Computed values

With harmonic transition-state theory on optB88-vdW//rev-vdW-DF2, we obtain for SiHI* → SiH* + I* on Co/Si-terminated CoSi(100) (remark: the same calculation in rev-vdW-DF2 missed its lab check on barriers; a bond is so stretched that an adsorbate may be little more than its pieces) a log10 of the forward rate constant in s⁻¹ (200 °C) of 9.7, a log10 of the forward rate constant in s⁻¹ (300 °C) of 10.1 and a log10 of the forward rate constant in s⁻¹ (400 °C) of 10.4.
Calculations on the reaction MoCp(NO)* → Mo(NO)* + (Cp)* on Mo(321) with harmonic transition-state theory on rev-vdW-DF2 (remark: this method missed its lab check on barriers; DFT didn't follow the whole path) yield a log10 of the forward rate constant in s⁻¹ (200 °C) of 2.9, a log10 of the forward rate constant in s⁻¹ (300 °C) of 4.8 and a log10 of the forward rate constant in s⁻¹ (400 °C) of 6.2.
Calculations on cyclo[CH(SiCl<sub>3</sub>)CHCHCHCH]* → Cp(ads) + SiCl<sub>3</sub>* on the Si-terminated (111) surface of CoSi<sub>2</sub> with harmonic transition-state theory on r2SCAN+rVV10//rev-vdW-DF2 (remark: the same calculation in rev-vdW-DF2 missed its lab check on barriers) yield a log10 of the forward rate constant in s⁻¹ (200 °C) of -1.1, a log10 of the forward rate constant in s⁻¹ (300 °C) of 1.1, a log10 of the forward rate constant in s⁻¹ (400 °C) of 2.6, a log10 of the backward rate constant in s⁻¹ (300 °C, per site at unit coverages) of -7.3 and a log10 of the reaction probability per collision from the gas (300 °C) of -9.6.
Calculations on I atom transfer from adsorbed MoO<sub>2</sub>I<sub>2</sub> to the Si-terminated Mo<sub>3</sub>Si(110) surface, leaving MoO<sub>2</sub>I* with harmonic transition-state theory on r2SCAN+rVV10//rev-vdW-DF2 (remark: the same calculation in rev-vdW-DF2 missed its lab check on barriers; it probably has a faster way to split) yield a log10 of the forward rate constant in s⁻¹ (200 °C) of 6.6, a log10 of the forward rate constant in s⁻¹ (300 °C) of 7.8, a log10 of the forward rate constant in s⁻¹ (400 °C) of 8.6, a log10 of the backward rate constant in s⁻¹ (300 °C, per site at unit coverages) of 8.3 and a log10 of the reaction probability per collision from the gas (300 °C) of 0.0.
With harmonic transition-state theory on RPBE//rev-vdW-DF2, we obtain for the reaction Al(Me-amd)(CH3)2* → Al(Me-amd)(CH3)* + CH3* on Ru(0001) (Me-amd: N,N'-dimethylacetamidinate) (remark: a bond is so stretched that an adsorbate may be little more than its pieces) a log10 of the forward rate constant in s⁻¹ (200 °C) of 12.1, a log10 of the forward rate constant in s⁻¹ (300 °C) of 12.2 and a log10 of the forward rate constant in s⁻¹ (400 °C) of 12.3.
Calculations on C<sub>2</sub>H<sub>4</sub>* → CH<sub>2</sub>CH* + H* on Al/Sc-terminated Al<sub>3</sub>Sc(111) with harmonic transition-state theory on RPBE//rev-vdW-DF2 yield a log10 of the forward rate constant in s⁻¹ (200 °C) of 2.9, a log10 of the forward rate constant in s⁻¹ (300 °C) of 4.6, a log10 of the forward rate constant in s⁻¹ (400 °C) of 5.9, a log10 of the backward rate constant in s⁻¹ (300 °C, per site at unit coverages) of 6.3 and a log10 of the reaction probability per collision from the gas (300 °C) of -10.1.
Calculations on the reaction CH3CHCHC(CH3)O* → CH3CCHC(CH3)O* + H* on Al-terminated RuAl(100) with harmonic transition-state theory on RPBE//rev-vdW-DF2 yield a log10 of the forward rate constant in s⁻¹ (200 °C) of 1.8, a log10 of the forward rate constant in s⁻¹ (300 °C) of 3.9, a log10 of the forward rate constant in s⁻¹ (400 °C) of 5.4, a log10 of the backward rate constant in s⁻¹ (300 °C, per site at unit coverages) of 10.6 and a log10 of the reaction probability per collision from the gas (300 °C) of -1.4.
Calculations on the reaction Rh(CH2CHCHCH2)(Cp)* → Rh(Cp)* + CH2CHCHCH2* on Rh(111) with harmonic transition-state theory on rev-vdW-DF2 (remark: this method missed its lab check on barriers; DFT didn't follow the whole path) yield a log10 of the forward rate constant in s⁻¹ (200 °C) of 6.1, a log10 of the forward rate constant in s⁻¹ (300 °C) of 7.3, a log10 of the forward rate constant in s⁻¹ (400 °C) of 8.1, a log10 of the backward rate constant in s⁻¹ (300 °C, per site at unit coverages) of 2.4 and a log10 of the reaction probability per collision from the gas (300 °C) of 0.0.
Calculations on the reaction Si(CH3)2(N(C(CH3)(NCH(CH3)2))(CH(CH3)2))* → Si(CH3)(N(C(CH3)(NCH(CH3)2))(CH(CH3)2))* + CH3* on Cu(111) with harmonic transition-state theory on RPBE//rev-vdW-DF2 (remark: a lower path, on which other bonds change too, may exist; the barrier may be too low, as DFT didn't follow the whole path) yield a log10 of the forward rate constant in s⁻¹ (200 °C) of -6.0, a log10 of the forward rate constant in s⁻¹ (300 °C) of -2.7, a log10 of the forward rate constant in s⁻¹ (400 °C) of -0.3 and a log10 of the backward rate constant in s⁻¹ (300 °C, per site at unit coverages) of 2.7.
With harmonic transition-state theory on r2SCAN+rVV10//rev-vdW-DF2, we obtain for the elementary step cyclo[CH(SiCl<sub>3</sub>)CHCHCHCH]* → c-C5H5* + SiCl<sub>3</sub>* on the silicon-terminated tetragonal MoSi<sub>2</sub>(112) surface (remark: the same calculation in rev-vdW-DF2 missed its lab check on barriers; the saddle is mainly another motion than the bond's breaking) a log10 of the forward rate constant in s⁻¹ (200 °C) of -5.7, a log10 of the forward rate constant in s⁻¹ (300 °C) of -2.3, a log10 of the forward rate constant in s⁻¹ (400 °C) of 0.1 and a log10 of the reaction probability per collision from the gas (300 °C) of -4.3.
With harmonic transition-state theory on rev-vdW-DF2, we obtain for the decomposition of surface-bound CH<sub>3</sub>C(CH)O to surface-bound CH<sub>3</sub>C(C)O and hydrogen adatom on Ni(111) (remark: this method missed its lab check on barriers) a log10 of the forward rate constant in s⁻¹ (200 °C) of 7.8, a log10 of the forward rate constant in s⁻¹ (300 °C) of 8.7, a log10 of the forward rate constant in s⁻¹ (400 °C) of 9.4 and a log10 of the backward rate constant in s⁻¹ (300 °C, per site at unit coverages) of 7.9.
Calculations on the formation of surface-bound cyclopentadienyl and SiH from adsorbed cyclo[CH(SiH)CHCHCHCH] on the Ni termination of δ-Ni<sub>2</sub>Si(100) (lattice constants b < a < c) with harmonic transition-state theory on optB88-vdW//rev-vdW-DF2 (remark: the same calculation in rev-vdW-DF2 missed its lab check on barriers) yield a log10 of the forward rate constant in s⁻¹ (200 °C) of 7.7, a log10 of the forward rate constant in s⁻¹ (300 °C) of 8.8, a log10 of the forward rate constant in s⁻¹ (400 °C) of 9.6 and a log10 of the backward rate constant in s⁻¹ (300 °C, per site at unit coverages) of 8.2.
With harmonic transition-state theory on RPBE//rev-vdW-DF2, we obtain for Cl–Si bond scission of SiCl* to Cl* + Si* over W(110) (remark: the saddle is mainly another motion than the bond's breaking) a log10 of the forward rate constant in s⁻¹ (200 °C) of 6.4, a log10 of the forward rate constant in s⁻¹ (300 °C) of 7.4, a log10 of the forward rate constant in s⁻¹ (400 °C) of 8.1 and a log10 of the backward rate constant in s⁻¹ (300 °C, per site at unit coverages) of 5.0.
Calculations on the reaction NH2* + NH* → NH3* + N* on Hf/N-terminated HfN(100) with harmonic transition-state theory on RPBE//rev-vdW-DF2 (remark: the program warned about an electronic state) yield a log10 of the forward rate constant in s⁻¹ (200 °C, per site at unit coverages) of -2.9, a log10 of the forward rate constant in s⁻¹ (300 °C, per site at unit coverages) of 0.0 and a log10 of the forward rate constant in s⁻¹ (400 °C, per site at unit coverages) of 2.1.
With harmonic transition-state theory on r2SCAN+rVV10//rev-vdW-DF2, we obtain for the reaction Ta((CH3)3CN)(N(CH3)2)(NH2)* → Ta((CH3)3CN)(N(CH3)2)(NH)* + H* on N-terminated ε-TaN(10-11) (remark: the same calculation in rev-vdW-DF2 missed its lab check on barriers) a log10 of the forward rate constant in s⁻¹ (200 °C) of 4.7, a log10 of the forward rate constant in s⁻¹ (300 °C) of 6.2, a log10 of the forward rate constant in s⁻¹ (400 °C) of 7.3 and a log10 of the backward rate constant in s⁻¹ (300 °C, per site at unit coverages) of -4.5.
With harmonic transition-state theory on rev-vdW-DF2, we obtain for I elimination from cyclo[C(CH<sub>2</sub>CH<sub>3</sub>)(SiI)CHCHCHCH]* to give cyclo[C(CH<sub>2</sub>CH<sub>3</sub>)(Si)CHCHCHCH]* + I* on the Si-terminated (011) face of IrSi (b < a < c) (remark: this method missed its lab check on barriers; the saddle has no imaginary mode on a rigid slab) a log10 of the forward rate constant in s⁻¹ (200 °C) of 10.3, a log10 of the forward rate constant in s⁻¹ (300 °C) of 10.6, a log10 of the forward rate constant in s⁻¹ (400 °C) of 10.9 and a log10 of the backward rate constant in s⁻¹ (300 °C, per site at unit coverages) of 11.7.
Calculations on the decomposition of the WF adsorbate to W and F adatoms on silicon-terminated tetragonal WSi<sub>2</sub>(112) with harmonic transition-state theory on RPBE//rev-vdW-DF2 yield a log10 of the forward rate constant in s⁻¹ (200 °C) of 0.1, a log10 of the forward rate constant in s⁻¹ (300 °C) of 2.3, a log10 of the forward rate constant in s⁻¹ (400 °C) of 3.8 and a log10 of the backward rate constant in s⁻¹ (300 °C, per site at unit coverages) of 7.5.
With harmonic transition-state theory on RPBE//rev-vdW-DF2, we obtain for Al(CH<sub>3</sub>)ClI* → AlClI* + CH<sub>3</sub>* on the Al-terminated γ-TiAl (110) surface a log10 of the forward rate constant in s⁻¹ (200 °C) of 8.5, a log10 of the forward rate constant in s⁻¹ (300 °C) of 9.1, a log10 of the forward rate constant in s⁻¹ (400 °C) of 9.6, a log10 of the backward rate constant in s⁻¹ (300 °C, per site at unit coverages) of 9.7 and a log10 of the reaction probability per collision from the gas (300 °C) of -0.6.
Calculations on the surface reaction H<sub>2</sub>* + Cl* → HCl* + H* on the Al/Co-terminated CoAl(110) surface with harmonic transition-state theory on rev-vdW-DF2 (remark: this method missed its lab check on barriers; only an estimate, as no saddle converged) yield a log10 of the forward rate constant in s⁻¹ (200 °C, per site at unit coverages) of -3.0, a log10 of the forward rate constant in s⁻¹ (300 °C, per site at unit coverages) of -0.7, a log10 of the forward rate constant in s⁻¹ (400 °C, per site at unit coverages) of 0.8 and a log10 of the backward rate constant in s⁻¹ (300 °C, per site at unit coverages) of 5.8.
With harmonic transition-state theory on rev-vdW-DF2, we obtain for Cl–H bond scission of HCl* to Cl* + H* over Ir(111) (remark: this method missed its lab check on barriers) a log10 of the forward rate constant in s⁻¹ (200 °C) of 12.0, a log10 of the forward rate constant in s⁻¹ (300 °C) of 11.9, a log10 of the forward rate constant in s⁻¹ (400 °C) of 11.9, a log10 of the backward rate constant in s⁻¹ (300 °C, per site at unit coverages) of 3.2 and a log10 of the reaction probability per collision from the gas (300 °C) of -0.2.
Calculations on the reaction Ti(N(CH3)2)2(NH3)Cl* → Ti(N(CH3)2)2(HCl)(NH2)* on N/Ti-terminated TiN(100) with harmonic transition-state theory on rev-vdW-DF2 (remark: this method missed its lab check on barriers) yield a log10 of the forward rate constant in s⁻¹ (200 °C) of -2.5, a log10 of the forward rate constant in s⁻¹ (300 °C) of 0.4 and a log10 of the forward rate constant in s⁻¹ (400 °C) of 2.4.
Calculations on the reaction cyclo[CH(SiI3)CHCHCHCH]* → cyclo[CH(SiI2)CHCHCHCH]* + I* on Si-terminated NiSi2(111) with harmonic transition-state theory on RPBE//rev-vdW-DF2 yield a log10 of the forward rate constant in s⁻¹ (200 °C) of 3.3, a log10 of the forward rate constant in s⁻¹ (300 °C) of 5.0, a log10 of the forward rate constant in s⁻¹ (400 °C) of 6.2, a log10 of the backward rate constant in s⁻¹ (300 °C, per site at unit coverages) of -1.5 and a log10 of the reaction probability per collision from the gas (300 °C) of -14.3.
With harmonic transition-state theory on RPBE//rev-vdW-DF2, we obtain for the reaction Al(CH3)2(Cp)* → Al(CH3)2* + (Cp)* on Al-terminated θ-CuAl2(001) (remark: DFT didn't follow the whole path; the reactant is unbound in this method, so this means little) a log10 of the forward rate constant in s⁻¹ (200 °C) of 13.0, a log10 of the forward rate constant in s⁻¹ (300 °C) of 13.0 and a log10 of the forward rate constant in s⁻¹ (400 °C) of 13.0.
Calculations on the conversion of Si<sub>3</sub>H<sub>8</sub>* and Cl* to SiH<sub>3</sub>SiH<sub>2</sub>SiH<sub>2</sub>* and HCl* on the Si-terminated (210) facet of TiSi (unit cell with b < c < a) with harmonic transition-state theory on RPBE//rev-vdW-DF2 (remark: an adsorbate has partly split; a lower path, on which other bonds change too, may exist) yield a log10 of the forward rate constant in s⁻¹ (200 °C, per site at unit coverages) of -2.7, a log10 of the forward rate constant in s⁻¹ (300 °C, per site at unit coverages) of 0.2, a log10 of the forward rate constant in s⁻¹ (400 °C, per site at unit coverages) of 2.1 and a log10 of the backward rate constant in s⁻¹ (300 °C, per site at unit coverages) of 7.5.
Calculations on the RuCl(CO)* → RuCl* + CO* step on ruthenium/silicon-terminated CsCl-type RuSi(110) with harmonic transition-state theory on rev-vdW-DF2 (remark: this method missed its lab check on barriers) yield a log10 of the forward rate constant in s⁻¹ (200 °C) of 4.0, a log10 of the forward rate constant in s⁻¹ (300 °C) of 5.4, a log10 of the forward rate constant in s⁻¹ (400 °C) of 6.4 and a log10 of the backward rate constant in s⁻¹ (300 °C, per site at unit coverages) of 7.3.